DFT results

mBEEF gives a (110) slab of RbAuC2 (P4/mmm, no. 123) (15.8 Å film) a calculated smallest direct gap of 2.338 eV.
MS2 predicts that pyrite-type ruthenium disulfide (Pa-3, no. 205) has a calculated smallest direct gap of 1.238 eV. In experiments on it, the smallest direct gap is 1.85 eV.
HSE12s predicts that a (100) slab of TiGeO4 (C2/m, no. 12) (9.3 Å film) has a calculated smallest direct gap of 4.264 eV.
r²SCAN predicts that a (010) slab of CsLiCdO2 (P-1, no. 2) (5.6 Å film) has a calculated smallest direct gap of 1.823 eV.